Calculated properties

- wolframite-type MnWO4: r²SCAN+rVV10 magnetic moment per atom 0.00 μB/atom